Computed values

otherwise H-passivated Si(001)-2×1 surface, reaction Si2H6(g) → SiH3* + SiH3* (dissociative adsorption) at neighbouring atoms of two dimers in one row (bare Ge and bare Ge), 2.36 nm² cell; r²SCAN+rVV10; Si-Ge distance at the transition state (a bond that the reaction forms, shorter of two) 2.82 Å; Si-Ge distance at the transition state (a bond that the reaction forms, longer of two) 2.92 Å; Si-Si distance at the transition state (a bond that the reaction breaks) 2.41 Å; lower bound on the transition state's imaginary frequency 101 cm-1